formula  case  method  remark  result
bare TiN(100)  ordered monolayer of the thiol C4H10S (R-SH → RS* + ½ H2, R = butyl), 3.74 molecules per nm², 1 per cell  BEEF-vdW on rev-vdW-DF2 geometries  not checked against measurements  reaction energy per molecule relative to the uncoated surface and gas-phase molecules (negative = favorable) -1.03 eV; substrate work function before coating 3.15 eV
pristine (0001) facet of Co  ordered monolayer of the alkyne C6H10 (R-C≡CH → RCC* + ½ H2, R = butyl), grafting density 4.76 molecules/nm², 1 per simulation cell  r2SCAN+rVV10 on rev-vdW-DF2 geometries  not checked against measurements  reaction energy per molecule relative to the uncoated surface and gas-phase molecules (negative = favorable) -2.24 eV; substrate work function before coating 5.10 eV
pristine (100) facet of Cu  ordered monolayer of the thiol C11H24OS (R-SH → RS* + ½ H2, R = 11-hydroxyundecyl), grafting density 3.94 molecules/nm², 1 per simulation cell  optB88-vdW on rev-vdW-DF2 geometries  not checked against measurements; without the metal adatoms that real thiolates bind  reaction energy per molecule relative to the uncoated surface and gas-phase molecules (negative = favorable) -2.74 eV
bare rutile TiO2(110)  ordered monolayer of the thiol C12H26S (R-SH → RS* + H*, R = dodecyl, H* on a surface anion), 5.23 molecules per nm², 2 per cell  r2SCAN+rVV10 on rev-vdW-DF2 geometries  not checked against measurements; sensitive to the slab's thickness; not every molecule is bonded to the surface; protons moved, so the layer isn't quite the equation's product  reaction energy per molecule relative to the uncoated surface and gas-phase molecules (negative = favorable) -1.62 eV
pristine (0001) facet of Ru  ordered monolayer of the carboxylic acid C9H18O2 (R-COOH → RCOO* + ½ H2, R = octyl), grafting density 4.54 molecules/nm², 2 per simulation cell  r2SCAN+rVV10 on rev-vdW-DF2 geometries  not checked against measurements  reaction energy per molecule relative to the uncoated surface and gas-phase molecules (negative = favorable) -2.16 eV; substrate work function before coating 5.16 eV
bare (001) surface of the monoclinic polymorph of WO3  ordered monolayer of the alcohol C12H26O (R-OH → RO* + H*, R = dodecyl, H* on a surface anion), grafting density 3.69 molecules/nm², 2 per simulation cell  rev-vdW-DF2  not checked against measurements; protons moved, so the layer isn't quite the equation's product  reaction energy per molecule relative to the uncoated surface and gas-phase molecules (negative = favorable) -2.17 eV; area-normalized reaction energy with respect to the uncoated substrate and the vapor (negative values favorable) -8.0 eV/nm²
bare (-111) surface of the monoclinic polymorph of HfO2  ordered monolayer of the thiol C11H24OS (R-SH → RS* + H*, R = 11-hydroxyundecyl, H* on a surface anion), grafting density 2.29 molecules/nm², 1 per simulation cell  BEEF-vdW on rev-vdW-DF2 geometries  not checked against measurements  reaction energy per molecule relative to the uncoated surface and gas-phase molecules (negative = favorable) -1.82 eV
bare (0001) surface of α-Al2O3  ordered monolayer of the carboxylic acid C12H24O2 (R-COOH → RCOO* + H*, R = undecyl, H* on a surface anion), grafting density 3.41 molecules/nm², 2 per simulation cell  BEEF-vdW on rev-vdW-DF2 geometries  not checked against measurements  reaction energy per molecule relative to the uncoated surface and gas-phase molecules (negative = favorable) -2.86 eV
bare W(110)  ordered monolayer of the phosphonic acid C11H25O3P (R-PO(OH)2 → RPO3H* + ½ H2, R = undecyl), 4.04 molecules per nm², 2 per cell  BEEF-vdW on rev-vdW-DF2 geometries  not checked against measurements  reaction energy per molecule relative to the uncoated surface and gas-phase molecules (negative = favorable) -2.90 eV; substrate work function before coating 5.07 eV
bare Mo(110)  ordered monolayer of the alcohol C12H26O (R-OH → RO* + ½ H2, R = dodecyl), 3.58 molecules per nm², 1 per cell  r2SCAN+rVV10 on rev-vdW-DF2 geometries  not checked against measurements  reaction energy per molecule relative to the uncoated surface and gas-phase molecules (negative = favorable) -2.76 eV; substrate work function before coating 4.76 eV